Calculated properties

formula; symmetry; method; result
rhombohedral CsBrCl2; No. 166; HSE06; calculated least direct gap 3.88 eV
BiZrSbS5; Cm; HSE06; calculated least direct gap 1.13 eV
tetragonal Sn3Ca2Te5; No. 139; HSE06; calculated least direct gap 0.72 eV
TlHgTaF6; F-43m; HSE06; calculated least direct gap 4.49 eV
rhombohedral FeMn2LiO6; No. 146; r2SCAN+U; calculated least direct gap 2.28 eV
trigonal Cd2BaSb2; No. 164; HSE06; calculated least direct gap 0.49 eV
monoclinic Y2O4; No. 12; HSE06; "calculated least direct gap 5.23 eV; density 5.02 g/cm³; energy above competing phases 132 meV/atom"
K2S5; P212121; HSE06; calculated least direct gap 2.74 eV
orthorhombic CuBi2CsS4; No. 63; HSE06; calculated least direct gap 1.17 eV
trigonal TlLiCs2F6; No. 164; HSE06; calculated least direct gap 5.73 eV
orthorhombic NO2Cl; No. 59; HSE06; calculated least direct gap 4.73 eV
tetragonal SbBO4; No. 82; r²SCAN; calculated least direct gap 3.80 eV